{"compound": "Ru", "space_group": "No. 225", "system": "tensile loading in the [111] direction, uniaxial stress state", "method": "DFT (r2SCAN)", "remark": "past the first instability in r2SCAN", "distance between the Ru-Ru neighbours that the load stretches most (at 20% tensile strain) [Å]": 3.023, "distance between the Ru-Ru neighbours that the load stretches most (at 22.5% tensile strain) [Å]": 3.068, "distance between the Ru-Ru neighbours that the load stretches most (at 25% tensile strain) [Å]": 3.114}